First-principles data

When one CH4 molecule in p-OSG (SiCOH) with 2 CH3 per 3 Si (cell composition Si27C18O45H54) (at the transition state in the bottleneck of one cell, centered 2.79 Å from the nearest atom of the unperturbed glass, shortest contact H···H 2.40 Å) is calculated with r²SCAN+rVV10 (remark: the glass is a bond-switching model; what the saddle joins is unconfirmed; one of the path's saddles is unconfirmed, so the barrier may be too low; a lower path may be missing; the top is approximate, as no saddle converged), the highest harmonic eigenfrequency of the guest with the glass immobilised is 3160 cm-1, the 2nd highest harmonic vibrational wavenumber of the guest in the rigid glass is 3150 cm-1, the 3rd highest harmonic vibrational wavenumber of the guest in the rigid glass is 3140 cm-1, the guest harm. vib. freq. (4th highest, glass fixed) is 3030 cm-1, the guest harm. vib. freq. (5th highest, glass fixed) is 1550 cm-1 and the guest harm. vib. freq. (6th highest, glass fixed) is 1540 cm-1. When one Xe atom in amorphous SiO2 of low density (at one cell's bottleneck, in a ring of 10 Si and 10 O atoms, centred 2.04 Å from the nearest atom of the undisturbed glass, closest contact Xe to O 2.93 Å, at the transition state) is calculated with r²SCAN+rVV10 (remark: the glass is a bond-switching model), the highest harmonic eigenfrequency of the guest with the glass immobilised is 130 cm-1 and the 2nd highest harmonic vibrational wavenumber of the guest in the rigid glass is 90 cm-1. When one Ar atom in glassy ZrO2 (at rest in the deepest energy well of a single cell, centered 2.31 Å from the closest atom of the undisturbed matrix, with a closest contact of 2.50 Å between Ar and O) is calculated with r²SCAN+rVV10 (remark: a learned potential made the glass; bonds of the glass change), the highest harmonic eigenfrequency of the guest with the glass immobilised is 270 cm-1, the 2nd highest harmonic vibrational wavenumber of the guest in the rigid glass is 200 cm-1 and the 3rd highest harmonic vibrational wavenumber of the guest in the rigid glass is 120 cm-1. We ran r²SCAN+rVV10 on one H2O molecule in organosilicate glass (SiCOH) with CH2 as a quarter of its bridges (modelled as Si32C16O48H32) (at one cell's lowest site, centred 2.22 Å from the nearest atom of the undisturbed glass, closest contact H to O 1.92 Å, at rest) (remark: the glass is a bond-switching model) and found that its guest harm. vib. freq. (7th highest, glass fixed) is 170 cm-1, its guest harm. vib. freq. (8th highest, glass fixed) is 120 cm-1 and its guest harm. vib. freq. (9th highest, glass fixed) is 70 cm-1. We ran r²SCAN+rVV10 on one HF molecule in amorphous SiOCN with 11 at.% H (Si40O40N18C10H14 model) (saddle point at a single cell's diffusion bottleneck, whose center is 2.55 Å from the closest atom of the guest-free glass, closest contact d(H–O) = 2.33 Å) (remark: the glass is a bond-switching model; for the intact gas, which may also react with the glass) and found that its highest harmonic eigenfrequency of the guest with the glass immobilised is 3930 cm-1, its 2nd highest harmonic vibrational wavenumber of the guest in the rigid glass is 360 cm-1, its 3rd highest harmonic vibrational wavenumber of the guest in the rigid glass is 110 cm-1, its guest harm. vib. freq. (4th highest, glass fixed) is 70 cm-1 and its guest harm. vib. freq. (5th highest, glass fixed) is 60 cm-1. When one Ar atom in amorphous Si-O-C network in which 9% of the atoms are C and none are H (model stoichiometry Si42C10O64) (at rest in the deepest energy well of a single cell, centered 3.4 Å from the closest atom of the undisturbed matrix, with a closest contact of 3.41 Å between Ar and O) is calculated with r²SCAN+rVV10 (remark: the glass is a bond-switching model), the highest harmonic eigenfrequency of the guest with the glass immobilised is 40 cm-1 and the 2nd highest harmonic vibrational wavenumber of the guest in the rigid glass is 30 cm-1. We ran r²SCAN+rVV10 on one N2 molecule in glassy HfO2 (at rest in the deepest energy well of a single cell, centered 1.87 Å from the closest atom of the undisturbed matrix, with a closest contact of 2.36 Å between N and O) (remark: a learned potential made the glass; bonds of the glass change; for the intact gas, which may also react with the glass) and found that its highest harmonic eigenfrequency of the guest with the glass immobilised is 2450 cm-1, its 2nd highest harmonic vibrational wavenumber of the guest in the rigid glass is 390 cm-1, its 3rd highest harmonic vibrational wavenumber of the guest in the rigid glass is 340 cm-1, its guest harm. vib. freq. (4th highest, glass fixed) is 270 cm-1, its guest harm. vib. freq. (5th highest, glass fixed) is 240 cm-1 and its guest harm. vib. freq. (6th highest, glass fixed) is 160 cm-1. We ran r²SCAN+rVV10 on one N2 molecule in amorphous phosphosilicate with a 1:8 phosphorus-to-silicon atom ratio (represented by Si32P4O74) (at the transition state in one cell's bottleneck window, ringed by 11 silicon, 1 phosphorus and 12 oxygen atoms, centered 2.09 Å from the nearest atom of the unperturbed matrix, closest approach 2.52 Å between nitrogen and oxygen) (remark: the glass is a bond-switching model) and found that its highest harmonic eigenfrequency of the guest with the glass immobilised is 2490 cm-1, its 2nd highest harmonic vibrational wavenumber of the guest in the rigid glass is 280 cm-1, its 3rd highest harmonic vibrational wavenumber of the guest in the rigid glass is 230 cm-1, its guest harm. vib. freq. (4th highest, glass fixed) is 170 cm-1 and its guest harm. vib. freq. (5th highest, glass fixed) is 100 cm-1. We ran r²SCAN+rVV10 on one Cl2 molecule in amorphous Si4O5N2 (at one cell's lowest site, centred 2.89 Å from the nearest atom of the undisturbed glass, closest contact Cl to O 3.02 Å, at rest) (remark: a learned potential made the glass; for the intact gas, which may also react with the glass) and found that its highest harmonic eigenfrequency of the guest with the glass immobilised is 540 cm-1, its 2nd highest harmonic vibrational wavenumber of the guest in the rigid glass is 140 cm-1, its 3rd highest harmonic vibrational wavenumber of the guest in the rigid glass is 120 cm-1, its guest harm. vib. freq. (4th highest, glass fixed) is 90 cm-1, its guest harm. vib. freq. (5th highest, glass fixed) is 80 cm-1 and its guest harm. vib. freq. (6th highest, glass fixed) is 40 cm-1. When one He atom in glassy Ta2O5 (at the TS, bottleneck of one cell, ring = 7 Ta + 7 O, d(bottleneck center–nearest atom) = 1.73 Å in the unperturbed host, guest–host d_min = 2.09 Å for He···O) is calculated with r²SCAN+rVV10 (remark: a learned potential made the glass), the highest harmonic eigenfrequency of the guest with the glass immobilised is 670 cm-1 and the 2nd highest harmonic vibrational wavenumber of the guest in the rigid glass is 340 cm-1. We ran r²SCAN+rVV10 on one triplet O2 molecule in glassy Si2N2O (at rest in the lowest-energy site of one cell, centered 2.42 Å from the nearest atom of the pristine glass, shortest O–O contact 2.54 Å) (remark: a learned potential made the glass; the search can miss sites where the gas takes an electron or reacts) and found that its highest harmonic eigenfrequency of the guest with the glass immobilised is 1610 cm-1, its 2nd highest harmonic vibrational wavenumber of the guest in the rigid glass is 230 cm-1, its 3rd highest harmonic vibrational wavenumber of the guest in the rigid glass is 210 cm-1, its guest harm. vib. freq. (4th highest, glass fixed) is 180 cm-1, its guest harm. vib. freq. (5th highest, glass fixed) is 140 cm-1 and its guest harm. vib. freq. (6th highest, glass fixed) is 100 cm-1. We ran r²SCAN+rVV10 on one N2 molecule in a-SiN:H with 20 at.% H (Si44N62H26 model) (at one cell's bottleneck, in a ring of 6 Si and 6 N atoms, centred 1.52 Å from the nearest atom of the undisturbed glass, closest contact N to H 2.03 Å, at the transition state) (remark: the glass is a bond-switching model; for the intact gas, which may also react with the glass) and found that its highest harmonic eigenfrequency of the guest with the glass immobilised is 2410 cm-1, its 2nd highest harmonic vibrational wavenumber of the guest in the rigid glass is 400 cm-1, its 3rd highest harmonic vibrational wavenumber of the guest in the rigid glass is 340 cm-1, its guest harm. vib. freq. (4th highest, glass fixed) is 330 cm-1 and its guest harm. vib. freq. (5th highest, glass fixed) is 230 cm-1. When one H2 molecule in amorphous SiO2 with one OH group per six Si atoms (Si36O75H6 model) (at rest in the deepest energy well of a single cell, centered 3.18 Å from the closest atom of the undisturbed matrix, with a closest contact of 2.96 Å between H and O) is calculated with r²SCAN+rVV10 (remark: the glass is a bond-switching model), the highest harmonic eigenfrequency of the guest with the glass immobilised is 4350 cm-1, the 2nd highest harmonic vibrational wavenumber of the guest in the rigid glass is 280 cm-1, the 3rd highest harmonic vibrational wavenumber of the guest in the rigid glass is 190 cm-1 and the guest harm. vib. freq. (4th highest, glass fixed) is 170 cm-1. When one CH4 molecule in a-SiCN:H (21 at.% H, Si46N32C26H28) (at rest in the lowest-energy site of one cell, centered 2.46 Å from the nearest atom of the pristine glass, shortest H–H contact 2.21 Å) is calculated with r²SCAN+rVV10 (remark: the glass is a bond-switching model; for the intact gas, which may also react with the glass), the guest harm. vib. freq. (7th highest, glass fixed) is 1330 cm-1, the guest harm. vib. freq. (8th highest, glass fixed) is 1310 cm-1, the guest harm. vib. freq. (9th highest, glass fixed) is 1300 cm-1, the guest harm. vib. freq. (10th highest, glass fixed) is 270 cm-1, the guest harm. vib. freq. (11th highest, glass fixed) is 200 cm-1 and the guest harm. vib. freq. (12th highest, glass fixed) is 170 cm-1. We ran r²SCAN+rVV10 on one H2 molecule in amorphous Al2O3 (at one cell's lowest site, centred 2.56 Å from the nearest atom of the undisturbed glass, closest contact H to O 2.28 Å, at rest) (remark: a learned potential made the glass) and found that its highest harmonic eigenfrequency of the guest with the glass immobilised is 4330 cm-1, its 2nd highest harmonic vibrational wavenumber of the guest in the rigid glass is 570 cm-1, its 3rd highest harmonic vibrational wavenumber of the guest in the rigid glass is 540 cm-1, its guest harm. vib. freq. (4th highest, glass fixed) is 460 cm-1, its guest harm. vib. freq. (5th highest, glass fixed) is 370 cm-1 and its guest harm. vib. freq. (6th highest, glass fixed) is 280 cm-1. When one HCl molecule in amorphous organosilicate dielectric (SiCOH) containing one -CH3 group per silicon atom (simulated as Si22C22O33H66) (saddle point at a single cell's diffusion bottleneck, whose center is 1.94 Å from the closest atom of the guest-free glass, closest contact d(H–O) = 1.60 Å) is calculated with r²SCAN+rVV10 (remark: the glass is a bond-switching model; a lower path may be missing), the highest harmonic eigenfrequency of the guest with the glass immobilised is 2370 cm-1, the 2nd highest harmonic vibrational wavenumber of the guest in the rigid glass is 760 cm-1, the 3rd highest harmonic vibrational wavenumber of the guest in the rigid glass is 520 cm-1, the guest harm. vib. freq. (4th highest, glass fixed) is 210 cm-1 and the guest harm. vib. freq. (5th highest, glass fixed) is 100 cm-1. When one H2 molecule in glassy HfSiO4 (at rest in the deepest energy well of a single cell, centered 2.63 Å from the closest atom of the undisturbed matrix, with a closest contact of 2.26 Å between H and O) is calculated with r²SCAN+rVV10 (remark: a learned potential made the glass), the highest harmonic eigenfrequency of the guest with the glass immobilised is 4270 cm-1, the 2nd highest harmonic vibrational wavenumber of the guest in the rigid glass is 570 cm-1, the 3rd highest harmonic vibrational wavenumber of the guest in the rigid glass is 390 cm-1, the guest harm. vib. freq. (4th highest, glass fixed) is 320 cm-1, the guest harm. vib. freq. (5th highest, glass fixed) is 250 cm-1 and the guest harm. vib. freq. (6th highest, glass fixed) is 190 cm-1. When one CO2 molecule in a-SiCN:H (39 at.% H, Si36N22C28H54) (saddle point at a single cell's diffusion bottleneck, whose center is 1.96 Å from the closest atom of the guest-free glass, closest contact d(C–H) = 2.12 Å) is calculated with r²SCAN+rVV10 (remark: the glass is a bond-switching model; for the intact gas, which may also react with the glass), the highest harmonic eigenfrequency of the guest with the glass immobilised is 2410 cm-1, the 2nd highest harmonic vibrational wavenumber of the guest in the rigid glass is 1360 cm-1, the 3rd highest harmonic vibrational wavenumber of the guest in the rigid glass is 620 cm-1, the guest harm. vib. freq. (4th highest, glass fixed) is 600 cm-1, the guest harm. vib. freq. (5th highest, glass fixed) is 200 cm-1 and the guest harm. vib. freq. (6th highest, glass fixed) is 190 cm-1. When one H2O molecule in amorphous SiBCN with 8 at.% H (Si28B24N54C8H10 model) (TS structure at the bottleneck window of one cell, a ring made up of 3 Si, 4 B, 1 C and 6 N, centered 1.63 Å from the nearest atom of the guest-free glass, shortest contact r(H···N) = 1.64 Å) is calculated with r²SCAN+rVV10 (remark: the glass is a bond-switching model; for the intact gas, which may also react with the glass), the guest harm. vib. freq. (7th highest, glass fixed) is 410 cm-1 and the guest harm. vib. freq. (8th highest, glass fixed) is 290 cm-1. When one H2 molecule in glassy Si3N4 (saddle point at a single cell's diffusion bottleneck, whose center is 1.76 Å from the closest atom of the guest-free glass, closest contact d(H–N) = 1.89 Å) is calculated with r²SCAN+rVV10 (remark: a learned potential made the glass; for the intact gas, which may also react with the glass; the gas reacts beyond the saddle), the highest harmonic eigenfrequency of the guest with the glass immobilised is 4210 cm-1, the 2nd highest harmonic vibrational wavenumber of the guest in the rigid glass is 1380 cm-1, the 3rd highest harmonic vibrational wavenumber of the guest in the rigid glass is 1190 cm-1, the guest harm. vib. freq. (4th highest, glass fixed) is 1010 cm-1 and the guest harm. vib. freq. (5th highest, glass fixed) is 830 cm-1. We ran r²SCAN+rVV10 on one CO2 molecule in low-k organosilicate glass (SiCOH) with a 1:3 CH3:Si ratio (Si30C10O55H30 supercell) (at one cell's bottleneck, in a ring of 11 Si and 11 O atoms, centred 2.1 Å from the nearest atom of the undisturbed glass, closest contact O to H 2.34 Å, at the transition state) (remark: the glass is a bond-switching model) and found that its guest harm. vib. freq. (7th highest, glass fixed) is 80 cm-1 and its guest harm. vib. freq. (8th highest, glass fixed) is 60 cm-1. We ran r²SCAN+rVV10 on one NH3 molecule in fluorosilicate glass (SiOF) with 7% F (modelled as Si36F8O68) (at one cell's bottleneck, in a ring of 10 Si and 10 O atoms, centred 1.72 Å from the nearest atom of the undisturbed glass, closest contact N to Si 2.00 Å, at the transition state) (remark: the glass is a bond-switching model) and found that its highest harmonic eigenfrequency of the guest with the glass immobilised is 3520 cm-1, its 2nd highest harmonic vibrational wavenumber of the guest in the rigid glass is 3470 cm-1, its 3rd highest harmonic vibrational wavenumber of the guest in the rigid glass is 3390 cm-1, its guest harm. vib. freq. (4th highest, glass fixed) is 1620 cm-1, its guest harm. vib. freq. (5th highest, glass fixed) is 1620 cm-1 and its guest harm. vib. freq. (6th highest, glass fixed) is 1330 cm-1. When one Ne atom in a-C:H with a hydrogen content of 36 at.% (simulation cell C96H54) (migration bottleneck of one amorphous cell, 27 C in the ring, nearest atom of the unperturbed glass 1.46 Å from the centre, shortest contact Ne···H = 1.97 Å, at the saddle point) is calculated with r²SCAN+rVV10 (remark: the glass is a bond-switching model), the highest harmonic eigenfrequency of the guest with the glass immobilised is 300 cm-1 and the 2nd highest harmonic vibrational wavenumber of the guest in the rigid glass is 190 cm-1. When one CO molecule in B- and P-doped silica glass with B:P:Si = 3:2:14 (simulated as Si28B6P4O75) (at rest in the deepest energy well of a single cell, centered 2.86 Å from the closest atom of the undisturbed matrix, with a closest contact of 2.87 Å between C and O) is calculated with r²SCAN+rVV10 (remark: the glass is a bond-switching model), the highest harmonic eigenfrequency of the guest with the glass immobilised is 2170 cm-1, the 2nd highest harmonic vibrational wavenumber of the guest in the rigid glass is 210 cm-1, the 3rd highest harmonic vibrational wavenumber of the guest in the rigid glass is 140 cm-1, the guest harm. vib. freq. (4th highest, glass fixed) is 100 cm-1, the guest harm. vib. freq. (5th highest, glass fixed) is 80 cm-1 and the guest harm. vib. freq. (6th highest, glass fixed) is 60 cm-1.